Relaxed structures from a DFT study of Si on Ta's site at the 1/2⟨111⟩ 71° mixed dislocation in Ta (Im-3m)

They can include metastable forms and reference structures, such as a clean host or a free molecule. Learned potentials proposed many of the starting structures, and made any amorphous part.

The defect in the dipole's cell (SiTa413), relaxed in PBEsol with the first 222 atoms held:
414
Lattice="30.8487 0 -0.4737 1.2608 27.9065 0.4453 0 0 8.5265" pbc="T T T"
Ta 18.21 3.347 -0.18
Ta 26.488 3.178 -0.105
Ta 22.396 5.496 -0.124
Ta 30.56 5.538 -0.113
Ta 26.447 7.771 -0.126
Ta 18.468 7.927 -0.065
Ta 30.692 1.021 -0.037
Ta 14.782 10.532 0.032
Ta 7.152 10.682 0.148
Ta 10.999 13.112 0.087
Ta 7.092 15.407 0.147
Ta 3.541 8.005 0.234
Ta 10.897 8.396 0.165
Ta 4.018 3.467 0.433
Ta 8.194 5.916 0.442
Ta 8.321 1.388 0.553
Ta 16.731 1.161 0.71
Ta 12.544 3.618 0.685
Ta 20.988 3.244 0.791
Ta 25.112 5.465 0.83
Ta 16.938 5.655 0.817
Ta 29.119 7.811 0.797
Ta 29.246 3.231 0.864
Ta 21.11 7.844 0.857
Ta 17.312 10.373 0.935
Ta 13.34 8.198 1.018
Ta 13.573 13.009 0.996
Ta 13.613 17.757 0.997
Ta 9.647 20.142 1.04
Ta 5.534 22.376 1.026
Ta 13.698 22.417 1.038
Ta 9.606 24.735 1.019
Ta 5.402 26.893 0.951
Ta 6.077 8.172 1.098
Ta 9.707 10.812 1.052
Ta 5.829 12.969 1.112
Ta 9.69 15.467 1.05
Ta 5.74 17.719 1.105
Ta 13.751 26.983 1.077
Ta 2.086 10.318 1.183
Ta 2.459 5.63 1.303
Ta 2.677 1.157 1.415
Ta 6.875 3.611 1.431
Ta 11.108 1.388 1.567
Ta 15.388 3.482 1.689
Ta 11.217 5.923 1.664
Ta 23.741 3.183 1.763
Ta 27.831 5.48 1.782
Ta 19.676 5.563 1.765
Ta 23.771 7.785 1.788
Ta 15.867 8.04 1.885
Ta 8.526 8.387 1.937
Ta 8.203 26.988 1.936
Ta 12.26 10.707 1.957
Ta 8.401 13.1 2.016
Ta 12.291 15.434 1.957
Ta 8.356 17.796 2.011
Ta 12.322 20.127 1.968
Ta 8.263 22.433 1.974
Ta 12.353 24.729 1.994
Ta 4.626 10.489 2.079
Ta 16.543 26.885 2.065
Ta 0.925 7.888 2.187
Ta 1.184 3.33 2.306
Ta 5.258 5.752 2.266
Ta 5.515 1.293 2.397
Ta 9.711 3.66 2.478
Ta 13.907 1.295 2.568
Ta 26.488 3.178 2.737
Ta 18.21 3.347 2.662
Ta 22.396 5.496 2.718
Ta 30.56 5.538 2.73
Ta 14.147 5.773 2.69
Ta 26.447 7.771 2.716
Ta 30.692 1.021 2.806
Ta 18.468 7.927 2.778
Ta 14.782 10.532 2.874
Ta 10.998 13.112 2.929
Ta 10.988 17.809 2.925
Ta 10.982 22.448 2.926
Ta 6.848 24.683 2.892
Ta 10.978 27.022 2.926
Ta 10.897 8.396 3.007
Ta 7.152 10.682 2.99
Ta 7.092 15.407 2.989
Ta 6.974 20.103 2.959
Ta 3.541 8.005 3.076
Ta 4.018 3.467 3.275
Ta 8.194 5.916 3.284
Ta 8.321 1.388 3.396
Ta 12.544 3.618 3.527
Ta 16.731 1.161 3.552
Ta 20.988 3.244 3.633
Ta 29.119 7.81 3.639
Ta 29.246 3.231 3.706
Ta 25.112 5.465 3.672
Ta 16.938 5.655 3.659
Ta 21.11 7.844 3.699
Ta 17.312 10.373 3.777
Ta 13.573 13.009 3.838
Ta 13.613 17.757 3.839
Ta 5.402 26.893 3.793
Ta 6.078 8.172 3.94
Ta 13.341 8.199 3.86
Ta 9.707 10.812 3.894
Ta 9.69 15.466 3.893
Ta 5.74 17.719 3.947
Ta 9.647 20.142 3.882
Ta 5.534 22.376 3.869
Ta 13.698 22.417 3.88
Ta 9.606 24.735 3.861
Ta 13.751 26.983 3.919
Ta 2.086 10.318 4.026
Ta 5.829 12.969 3.954
Ta 2.459 5.63 4.145
Ta 2.677 1.157 4.257
Ta 6.875 3.611 4.273
Ta 11.108 1.388 4.409
Ta 15.388 3.482 4.531
Ta 11.216 5.923 4.506
Ta 23.74 3.183 4.605
Ta 27.831 5.48 4.624
Ta 19.676 5.563 4.607
Ta 23.771 7.785 4.63
Ta 15.867 8.04 4.727
Ta 8.527 8.387 4.779
Ta 12.26 10.707 4.799
Ta 12.291 15.434 4.799
Ta 12.322 20.127 4.81
Ta 8.263 22.433 4.816
Ta 12.353 24.729 4.836
Ta 8.203 26.988 4.778
Ta 4.626 10.489 4.921
Ta 8.401 13.1 4.858
Ta 8.356 17.796 4.853
Ta 16.543 26.885 4.907
Ta 0.925 7.888 5.029
Ta 1.184 3.33 5.148
Ta 5.258 5.752 5.108
Ta 5.515 1.293 5.239
Ta 9.711 3.66 5.32
Ta 13.907 1.295 5.41
Ta 18.21 3.347 5.504
Ta 14.147 5.773 5.532
Ta 30.692 1.021 5.648
Ta 26.488 3.178 5.58
Ta 22.396 5.496 5.561
Ta 30.56 5.538 5.572
Ta 26.447 7.771 5.558
Ta 18.468 7.927 5.62
Ta 14.782 10.532 5.716
Ta 6.848 24.683 5.734
Ta 10.897 8.396 5.849
Ta 7.152 10.682 5.833
Ta 10.999 13.113 5.771
Ta 7.092 15.407 5.831
Ta 10.988 17.809 5.767
Ta 6.974 20.103 5.801
Ta 10.982 22.448 5.768
Ta 10.978 27.022 5.768
Ta 3.541 8.005 5.918
Ta 4.018 3.467 6.117
Ta 8.194 5.916 6.127
Ta 8.321 1.388 6.238
Ta 16.731 1.161 6.394
Ta 12.544 3.618 6.369
Ta 20.988 3.244 6.476
Ta 29.246 3.231 6.548
Ta 25.112 5.465 6.514
Ta 16.938 5.655 6.501
Ta 21.11 7.843 6.541
Ta 29.119 7.811 6.482
Ta 17.312 10.373 6.619
Ta 5.402 26.893 6.635
Ta 13.341 8.198 6.702
Ta 9.707 10.812 6.736
Ta 13.573 13.009 6.68
Ta 9.69 15.467 6.735
Ta 13.613 17.757 6.681
Ta 9.647 20.142 6.724
Ta 5.534 22.376 6.711
Ta 13.698 22.417 6.722
Ta 9.606 24.735 6.703
Ta 6.077 8.172 6.782
Ta 5.829 12.969 6.796
Ta 5.74 17.719 6.789
Ta 13.751 26.983 6.761
Ta 2.086 10.318 6.868
Ta 2.459 5.63 6.987
Ta 2.677 1.157 7.099
Ta 6.875 3.611 7.115
Ta 11.108 1.388 7.251
Ta 11.217 5.923 7.347
Ta 23.741 3.183 7.447
Ta 15.388 3.482 7.373
Ta 19.676 5.563 7.45
Ta 27.831 5.48 7.467
Ta 23.771 7.785 7.473
Ta 15.867 8.04 7.57
Ta 8.527 8.387 7.621
Ta 12.26 10.707 7.641
Ta 12.291 15.434 7.642
Ta 8.203 26.988 7.62
Ta 8.401 13.1 7.7
Ta 8.356 17.796 7.695
Ta 12.322 20.127 7.653
Ta 8.263 22.433 7.659
Ta 12.353 24.729 7.678
Ta 16.543 26.885 7.75
Ta 4.626 10.49 7.763
Ta 0.925 7.888 7.871
Ta 1.184 3.33 7.99
Ta 5.258 5.752 7.95
Ta 5.515 1.293 8.081
Ta 9.712 3.66 8.162
Ta 13.907 1.295 8.252
Ta 14.147 5.772 8.374
Ta 10.988 17.809 8.61
Ta 6.974 20.103 8.643
Ta 10.982 22.448 8.611
Ta 6.848 24.683 8.577
Ta 10.978 27.022 8.611
Ta 22.344 0.92 -0.162
Ta 30.353 10.199 -0.19
Ta 30.25 14.964 -0.193
Ta 22.482 10.156 -0.083
Ta 26.403 12.451 -0.133
Ta 22.526 14.912 -0.083
Ta 18.661 12.714 -0.027
Ta 14.875 15.332 0.027
Ta 19.149 22.254 0.091
Ta 3.277 12.805 0.21
Ta 23.583 24.247 0.227
Ta 19.373 26.745 0.202
Ta 27.766 26.517 0.371
Ta 28.031 22.039 0.509
Si 25.136 19.414 0.728
Ta 25.114 0.884 0.832
Ta 25.107 10.107 0.832
Ta 29.002 12.518 0.774
Ta 25.099 14.8 0.832
Ta 28.906 17.271 0.783
Ta 21.22 12.583 0.882
Ta 17.435 15.199 0.938
Ta 21.313 17.392 0.875
Ta 17.619 19.986 0.978
Ta 1.244 24.455 0.96
Ta 1.69 19.913 1.142
Ta 21.95 22.121 1.055
Ta 17.892 24.563 1.093
Ta 1.952 15.124 1.181
Ta 22.202 26.597 1.184
Ta 26.387 24.216 1.304
Ta 30.582 26.625 1.365
Ta 30.875 22.165 1.502
Ta 19.555 1.022 1.689
Ta 27.737 10.12 1.747
Ta 27.688 14.827 1.743
Ta 31.44 17.442 1.676
Ta 27.887 0.923 1.825
Ta 19.881 10.251 1.843
Ta 23.804 12.481 1.798
Ta 19.978 15.051 1.847
Ta 23.837 17.219 1.79
Ta 27.45 19.59 1.804
Ta 16.12 12.863 1.906
Ta 16.214 17.662 1.911
Ta 20.23 19.872 1.864
Ta 4.066 24.587 1.926
Ta 4.316 20.021 2.039
Ta 16.417 22.352 1.991
Ta 4.509 15.282 2.083
Ta 24.926 21.904 2.077
Ta 20.722 24.418 2.072
Ta 0.727 12.645 2.151
Ta 24.985 26.506 2.191
Ta 29.233 24.304 2.337
Ta 29.972 19.764 2.645
Ta 22.344 0.923 2.679
Ta 30.353 10.201 2.652
Ta 26.404 12.45 2.709
Ta 30.252 14.962 2.651
Ta 26.392 17.105 2.708
Ta 22.779 19.71 2.677
Ta 22.481 10.155 2.759
Ta 18.66 12.714 2.814
Ta 22.517 14.889 2.762
Ta 18.786 17.538 2.817
Ta 2.573 26.761 2.818
Ta 14.874 15.333 2.869
Ta 14.984 20.069 2.898
Ta 2.796 22.282 2.928
Ta 19.155 22.253 2.936
Ta 3.144 17.6 3.046
Ta 15.106 24.669 2.965
Ta 19.372 26.746 3.044
Ta 3.278 12.804 3.052
Ta 23.567 24.266 3.072
Ta 27.764 26.518 3.21
Ta 27.925 21.991 3.341
Ta 25.21 19.505 3.526
Ta 29.003 12.515 3.615
Ta 28.92 17.263 3.618
Ta 25.114 0.885 3.675
Ta 25.107 10.105 3.675
Ta 21.219 12.58 3.727
Ta 25.09 14.805 3.674
Ta 21.326 17.383 3.714
Ta 17.434 15.199 3.78
Ta 17.623 19.986 3.814
Ta 1.243 24.454 3.802
Ta 21.958 22.118 3.898
Ta 17.891 24.564 3.936
Ta 1.953 15.125 4.023
Ta 1.681 19.911 3.981
Ta 22.196 26.605 4.026
Ta 26.378 24.232 4.132
Ta 30.576 26.618 4.205
Ta 30.853 22.168 4.341
Ta 19.554 1.023 4.532
Ta 31.444 17.436 4.52
Ta 27.738 10.119 4.589
Ta 23.804 12.477 4.639
Ta 27.69 14.822 4.593
Ta 23.841 17.201 4.637
Ta 27.887 0.922 4.667
Ta 19.879 10.249 4.685
Ta 16.119 12.862 4.748
Ta 19.975 15.054 4.688
Ta 27.517 19.54 4.703
Ta 20.219 19.867 4.706
Ta 16.213 17.662 4.752
Ta 16.417 22.351 4.832
Ta 4.066 24.585 4.769
Ta 4.509 15.281 4.925
Ta 4.312 20.022 4.881
Ta 24.907 21.963 4.947
Ta 20.721 24.416 4.913
Ta 0.728 12.646 4.992
Ta 24.984 26.507 5.034
Ta 29.225 24.299 5.175
Ta 22.343 0.922 5.522
Ta 30.354 10.198 5.494
Ta 30.254 14.964 5.494
Ta 22.751 19.699 5.535
Ta 29.986 19.761 5.495
Ta 22.48 10.155 5.602
Ta 26.403 12.45 5.553
Ta 22.517 14.897 5.597
Ta 26.366 17.114 5.55
Ta 18.66 12.714 5.657
Ta 14.875 15.332 5.711
Ta 18.781 17.534 5.656
Ta 14.983 20.069 5.74
Ta 2.571 26.759 5.659
Ta 2.794 22.281 5.77
Ta 19.159 22.255 5.778
Ta 15.107 24.669 5.807
Ta 3.278 12.803 5.894
Ta 3.146 17.599 5.889
Ta 23.567 24.269 5.917
Ta 19.372 26.745 5.887
Ta 27.768 26.519 6.054
Ta 27.952 22 6.196
Ta 25.114 0.885 6.518
Ta 25.107 10.105 6.516
Ta 29.002 12.516 6.455
Ta 25.098 14.812 6.521
Ta 28.901 17.269 6.47
Ta 25.13 19.5 6.479
Ta 21.219 12.58 6.569
Ta 17.434 15.2 6.622
Ta 21.313 17.383 6.566
Ta 1.242 24.452 6.642
Ta 17.625 19.985 6.658
Ta 21.961 22.116 6.743
Ta 1.689 19.909 6.832
Ta 17.888 24.564 6.777
Ta 1.953 15.123 6.865
Ta 22.2 26.601 6.871
Ta 26.387 24.229 6.977
Ta 30.584 26.626 7.048
Ta 30.863 22.164 7.183
Ta 19.556 1.02 7.374
Ta 27.738 10.12 7.431
Ta 27.694 14.809 7.429
Ta 31.437 17.441 7.362
Ta 27.887 0.923 7.509
Ta 19.88 10.251 7.527
Ta 23.803 12.481 7.483
Ta 19.978 15.052 7.531
Ta 23.825 17.212 7.49
Ta 16.119 12.862 7.59
Ta 16.213 17.662 7.595
Ta 27.45 19.58 7.569
Ta 20.21 19.869 7.551
Ta 4.067 24.586 7.61
Ta 4.315 20.022 7.722
Ta 16.416 22.352 7.675
Ta 0.727 12.646 7.836
Ta 4.51 15.281 7.767
Ta 24.945 21.911 7.821
Ta 20.721 24.414 7.751
Ta 24.987 26.503 7.879
Ta 29.242 24.312 8.013
Ta 29.962 19.763 8.332
Ta 26.367 17.13 8.401
Ta 22.767 19.723 8.4
Ta 18.78 17.537 8.501
Ta 2.574 26.76 8.501
Ta 14.981 20.069 8.581
Ta 2.797 22.284 8.61
Ta 15.107 24.669 8.649
Ta 3.143 17.6 8.73

The defect in the dipole's cell (SiTa413), relaxed in PBEsol with the first 225 atoms held:
414
Lattice="30.8487 0 -0.4737 1.2608 27.9065 0.4453 0 0 8.5265" pbc="T T T"
Ta 18.21 3.347 -0.18
Ta 26.488 3.178 -0.105
Ta 22.396 5.496 -0.124
Ta 30.56 5.538 -0.113
Ta 26.447 7.771 -0.126
Ta 18.468 7.927 -0.065
Ta 14.782 10.532 0.032
Ta 14.874 15.332 0.028
Ta 7.152 10.682 0.148
Ta 10.999 13.112 0.087
Ta 3.541 8.005 0.234
Ta 10.897 8.396 0.165
Ta 4.018 3.467 0.433
Ta 8.194 5.916 0.442
Ta 8.321 1.388 0.553
Ta 16.731 1.161 0.71
Ta 12.544 3.618 0.685
Ta 20.988 3.244 0.791
Ta 25.112 5.465 0.83
Ta 16.938 5.655 0.817
Ta 29.119 7.811 0.797
Ta 29.246 3.231 0.864
Ta 21.11 7.844 0.857
Ta 17.312 10.373 0.935
Ta 13.34 8.198 1.018
Ta 13.573 13.009 0.996
Ta 13.613 17.757 0.997
Ta 9.647 20.142 1.04
Ta 13.698 22.417 1.038
Ta 9.606 24.735 1.019
Ta 5.402 26.893 0.951
Ta 6.077 8.172 1.098
Ta 9.707 10.812 1.052
Ta 9.69 15.467 1.05
Ta 13.751 26.983 1.077
Ta 2.459 5.63 1.303
Ta 2.677 1.157 1.415
Ta 6.875 3.611 1.431
Ta 11.108 1.388 1.567
Ta 19.551 1.027 1.691
Ta 15.388 3.482 1.689
Ta 11.217 5.923 1.664
Ta 23.741 3.183 1.763
Ta 27.831 5.48 1.782
Ta 19.676 5.563 1.765
Ta 23.771 7.785 1.788
Ta 19.88 10.25 1.843
Ta 15.867 8.04 1.885
Ta 8.526 8.387 1.937
Ta 16.119 12.861 1.906
Ta 16.213 17.662 1.913
Ta 8.203 26.988 1.936
Ta 12.26 10.707 1.957
Ta 8.401 13.1 2.016
Ta 12.291 15.434 1.957
Ta 8.356 17.796 2.011
Ta 12.322 20.127 1.968
Ta 16.417 22.349 1.992
Ta 8.263 22.433 1.974
Ta 12.353 24.729 1.994
Ta 4.626 10.489 2.079
Ta 16.543 26.885 2.065
Ta 0.925 7.888 2.187
Ta 1.184 3.33 2.306
Ta 5.258 5.752 2.266
Ta 5.515 1.293 2.397
Ta 9.711 3.66 2.478
Ta 13.907 1.295 2.568
Ta 26.488 3.178 2.737
Ta 18.21 3.347 2.662
Ta 22.396 5.496 2.718
Ta 30.56 5.538 2.73
Ta 14.147 5.773 2.69
Ta 26.447 7.771 2.716
Ta 18.468 7.927 2.778
Ta 14.782 10.532 2.874
Ta 10.998 13.112 2.929
Ta 14.874 15.332 2.871
Ta 10.988 17.809 2.925
Ta 14.983 20.069 2.899
Ta 10.982 22.448 2.926
Ta 6.848 24.683 2.892
Ta 10.978 27.022 2.926
Ta 10.897 8.396 3.007
Ta 7.152 10.682 2.99
Ta 15.106 24.668 2.965
Ta 3.541 8.005 3.076
Ta 4.018 3.467 3.275
Ta 8.194 5.916 3.284
Ta 8.321 1.388 3.396
Ta 12.544 3.618 3.527
Ta 16.731 1.161 3.552
Ta 20.988 3.244 3.633
Ta 29.119 7.81 3.639
Ta 29.246 3.231 3.706
Ta 25.112 5.465 3.672
Ta 16.938 5.655 3.659
Ta 21.11 7.844 3.699
Ta 17.312 10.373 3.777
Ta 13.573 13.009 3.838
Ta 13.613 17.757 3.839
Ta 5.402 26.893 3.793
Ta 6.078 8.172 3.94
Ta 13.341 8.199 3.86
Ta 9.707 10.812 3.894
Ta 9.69 15.466 3.893
Ta 9.647 20.142 3.882
Ta 13.698 22.417 3.88
Ta 9.606 24.735 3.861
Ta 13.751 26.983 3.919
Ta 2.459 5.63 4.145
Ta 2.677 1.157 4.257
Ta 6.875 3.611 4.273
Ta 11.108 1.388 4.409
Ta 19.551 1.027 4.533
Ta 15.388 3.482 4.531
Ta 11.216 5.923 4.506
Ta 23.74 3.183 4.605
Ta 27.831 5.48 4.624
Ta 19.676 5.563 4.607
Ta 23.771 7.785 4.63
Ta 15.867 8.04 4.727
Ta 19.88 10.25 4.685
Ta 16.119 12.861 4.748
Ta 8.527 8.387 4.779
Ta 12.26 10.707 4.799
Ta 12.291 15.434 4.799
Ta 16.213 17.662 4.755
Ta 12.322 20.127 4.81
Ta 16.417 22.349 4.834
Ta 8.263 22.433 4.816
Ta 12.353 24.729 4.836
Ta 8.203 26.988 4.778
Ta 4.626 10.489 4.921
Ta 8.401 13.1 4.858
Ta 8.356 17.796 4.853
Ta 16.543 26.885 4.907
Ta 0.925 7.888 5.029
Ta 1.184 3.33 5.148
Ta 5.258 5.752 5.108
Ta 5.515 1.293 5.239
Ta 9.711 3.66 5.32
Ta 13.907 1.295 5.41
Ta 18.21 3.347 5.504
Ta 14.147 5.773 5.532
Ta 26.488 3.178 5.58
Ta 22.396 5.496 5.561
Ta 30.56 5.538 5.572
Ta 26.447 7.771 5.558
Ta 18.468 7.927 5.62
Ta 14.782 10.532 5.716
Ta 14.874 15.332 5.713
Ta 14.984 20.069 5.741
Ta 6.848 24.683 5.734
Ta 10.897 8.396 5.849
Ta 7.152 10.682 5.833
Ta 10.999 13.113 5.771
Ta 10.988 17.809 5.767
Ta 10.982 22.448 5.768
Ta 15.106 24.668 5.807
Ta 10.978 27.022 5.768
Ta 3.541 8.005 5.918
Ta 4.018 3.467 6.117
Ta 8.194 5.916 6.127
Ta 8.321 1.388 6.238
Ta 16.731 1.161 6.394
Ta 12.544 3.618 6.369
Ta 20.988 3.244 6.476
Ta 29.246 3.231 6.548
Ta 25.112 5.465 6.514
Ta 16.938 5.655 6.501
Ta 21.11 7.843 6.541
Ta 29.119 7.811 6.482
Ta 17.312 10.373 6.619
Ta 5.402 26.893 6.635
Ta 13.341 8.198 6.702
Ta 9.707 10.812 6.736
Ta 13.573 13.009 6.68
Ta 9.69 15.467 6.735
Ta 13.613 17.757 6.681
Ta 9.647 20.142 6.724
Ta 13.698 22.417 6.722
Ta 9.606 24.735 6.703
Ta 6.077 8.172 6.782
Ta 13.751 26.983 6.761
Ta 2.459 5.63 6.987
Ta 2.677 1.157 7.099
Ta 6.875 3.611 7.115
Ta 11.108 1.388 7.251
Ta 11.217 5.923 7.347
Ta 19.551 1.027 7.376
Ta 23.741 3.183 7.447
Ta 15.388 3.482 7.373
Ta 19.676 5.563 7.45
Ta 27.831 5.48 7.467
Ta 23.771 7.785 7.473
Ta 19.88 10.25 7.527
Ta 15.867 8.04 7.57
Ta 8.527 8.387 7.621
Ta 12.26 10.707 7.641
Ta 16.119 12.861 7.591
Ta 12.291 15.434 7.642
Ta 16.213 17.662 7.598
Ta 8.203 26.988 7.62
Ta 8.401 13.1 7.7
Ta 8.356 17.796 7.695
Ta 12.322 20.127 7.653
Ta 16.417 22.349 7.676
Ta 8.263 22.433 7.659
Ta 12.353 24.729 7.678
Ta 16.543 26.885 7.75
Ta 4.626 10.49 7.763
Ta 0.925 7.888 7.871
Ta 1.184 3.33 7.99
Ta 5.258 5.752 7.95
Ta 5.515 1.293 8.081
Ta 9.712 3.66 8.162
Ta 13.907 1.295 8.252
Ta 14.147 5.772 8.374
Ta 10.988 17.809 8.61
Ta 14.983 20.069 8.584
Ta 10.982 22.448 8.611
Ta 6.848 24.683 8.577
Ta 15.106 24.668 8.65
Ta 10.978 27.022 8.611
Ta 22.346 0.927 -0.167
Ta 30.35 10.195 -0.191
Ta 30.256 14.955 -0.198
Ta 22.48 10.16 -0.084
Ta 26.401 12.451 -0.14
Ta 22.532 14.925 -0.087
Ta 30.686 1.014 -0.035
Ta 18.663 12.718 -0.028
Ta 7.091 15.407 0.148
Ta 19.143 22.257 0.099
Ta 3.278 12.801 0.21
Ta 23.528 24.305 0.225
Ta 19.357 26.754 0.203
Ta 27.834 21.919 0.43
Ta 27.771 26.504 0.356
Ta 25.312 19.57 0.682
Ta 25.118 0.885 0.826
Ta 25.103 10.107 0.83
Ta 28.998 12.51 0.767
Ta 25.09 14.797 0.824
Ta 28.947 17.24 0.76
Ta 21.219 12.591 0.881
Ta 17.438 15.203 0.939
Ta 21.34 17.399 0.881
Ta 17.628 19.982 0.984
Ta 5.536 22.377 1.028
Ta 1.21 24.43 0.957
Ta 5.828 12.969 1.113
Ta 5.74 17.719 1.108
Ta 21.916 22.145 1.057
Ta 17.876 24.568 1.093
Ta 2.085 10.32 1.184
Ta 1.958 15.116 1.183
Ta 1.72 19.908 1.16
Ta 22.183 26.622 1.185
Ta 26.378 24.229 1.263
Ta 30.565 26.604 1.363
Ta 30.823 22.139 1.498
Ta 27.734 10.119 1.744
Ta 27.686 14.825 1.731
Ta 31.463 17.429 1.678
Ta 27.891 0.918 1.82
Ta 23.8 12.489 1.796
Ta 19.984 15.061 1.848
Ta 23.871 17.245 1.78
Ta 27.627 19.512 1.781
Ta 20.24 19.873 1.879
Ta 4.057 24.583 1.926
Ta 4.319 20.025 2.048
Ta 0.727 12.636 2.148
Ta 4.512 15.278 2.084
Ta 24.824 21.992 2.05
Ta 20.69 24.437 2.065
Ta 24.991 26.519 2.181
Ta 29.203 24.277 2.323
Ta 22.346 0.927 2.676
Ta 30.352 10.194 2.651
Ta 26.401 12.45 2.701
Ta 30.265 14.939 2.65
Ta 26.405 17.114 2.703
Ta 22.781 19.736 2.746
Ta 30.016 19.73 2.702
Ta 30.688 1.016 2.808
Ta 22.479 10.159 2.758
Ta 18.662 12.717 2.814
Ta 22.528 14.924 2.753
Ta 18.791 17.543 2.821
Ta 2.559 26.751 2.817
Ta 2.784 22.282 2.931
Ta 19.147 22.254 2.939
Ta 7.091 15.406 2.991
Ta 6.974 20.103 2.96
Ta 19.359 26.752 3.045
Ta 3.279 12.8 3.051
Ta 3.157 17.591 3.053
Ta 23.545 24.292 3.063
Ta 27.775 26.508 3.2
Ta 27.869 21.971 3.305
Ta 25.245 19.532 3.549
Ta 28.997 12.506 3.611
Ta 28.933 17.226 3.613
Ta 25.118 0.885 3.669
Ta 25.103 10.106 3.672
Ta 21.219 12.59 3.725
Ta 25.094 14.809 3.66
Ta 21.333 17.394 3.723
Ta 17.438 15.203 3.781
Ta 17.632 19.982 3.825
Ta 1.212 24.433 3.796
Ta 21.928 22.149 3.899
Ta 5.535 22.377 3.871
Ta 17.878 24.567 3.934
Ta 2.087 10.317 4.025
Ta 5.829 12.969 3.955
Ta 1.961 15.117 4.026
Ta 5.74 17.719 3.951
Ta 1.71 19.905 4.004
Ta 22.19 26.616 4.028
Ta 26.387 24.233 4.107
Ta 30.569 26.608 4.208
Ta 30.824 22.142 4.342
Ta 31.452 17.426 4.529
Ta 27.734 10.119 4.586
Ta 23.799 12.487 4.636
Ta 27.694 14.817 4.579
Ta 23.852 17.239 4.631
Ta 27.891 0.919 4.663
Ta 19.984 15.062 4.69
Ta 27.556 19.51 4.731
Ta 20.25 19.876 4.73
Ta 4.054 24.583 4.767
Ta 4.514 15.277 4.926
Ta 4.32 20.026 4.891
Ta 24.849 21.985 4.905
Ta 20.689 24.439 4.906
Ta 0.727 12.636 4.991
Ta 24.994 26.517 5.025
Ta 29.2 24.273 5.167
Ta 22.347 0.927 5.518
Ta 30.352 10.194 5.494
Ta 26.4 12.45 5.545
Ta 30.267 14.931 5.485
Ta 26.379 17.101 5.544
Ta 22.48 10.161 5.6
Ta 22.53 14.922 5.596
Ta 22.797 19.739 5.596
Ta 29.994 19.739 5.559
Ta 30.687 1.014 5.65
Ta 18.663 12.718 5.657
Ta 18.794 17.544 5.664
Ta 2.558 26.751 5.66
Ta 7.091 15.407 5.833
Ta 6.973 20.103 5.802
Ta 2.787 22.281 5.773
Ta 19.145 22.255 5.781
Ta 3.28 12.8 5.895
Ta 3.152 17.595 5.893
Ta 23.536 24.297 5.902
Ta 19.357 26.755 5.886
Ta 27.773 26.506 6.043
Ta 27.841 21.91 6.17
Ta 25.315 19.58 6.445
Ta 25.119 0.883 6.511
Ta 25.104 10.107 6.514
Ta 28.997 12.509 6.453
Ta 25.094 14.813 6.509
Ta 28.935 17.246 6.461
Ta 21.22 12.59 6.566
Ta 17.438 15.203 6.624
Ta 21.337 17.4 6.568
Ta 1.209 24.432 6.637
Ta 17.628 19.981 6.667
Ta 21.904 22.145 6.738
Ta 5.535 22.378 6.712
Ta 5.828 12.97 6.797
Ta 5.738 17.718 6.792
Ta 1.7 19.91 6.848
Ta 17.877 24.568 6.777
Ta 2.085 10.319 6.868
Ta 1.96 15.114 6.866
Ta 26.376 24.217 6.937
Ta 22.183 26.622 6.868
Ta 30.563 26.599 7.049
Ta 30.826 22.141 7.186
Ta 27.733 10.121 7.429
Ta 27.684 14.814 7.421
Ta 31.464 17.436 7.369
Ta 27.89 0.916 7.504
Ta 23.8 12.49 7.478
Ta 19.985 15.061 7.532
Ta 23.867 17.248 7.467
Si 27.626 19.428 7.535
Ta 20.24 19.878 7.569
Ta 4.052 24.582 7.61
Ta 4.324 20.027 7.728
Ta 24.743 22.033 7.737
Ta 20.688 24.439 7.748
Ta 0.726 12.639 7.836
Ta 4.512 15.277 7.769
Ta 24.992 26.517 7.863
Ta 29.183 24.255 8.013
Ta 26.405 17.131 8.378
Ta 22.806 19.738 8.435
Ta 30.001 19.749 8.367
Ta 18.795 17.544 8.506
Ta 2.557 26.75 8.501
Ta 6.976 20.103 8.646
Ta 2.791 22.282 8.618
Ta 3.157 17.594 8.736
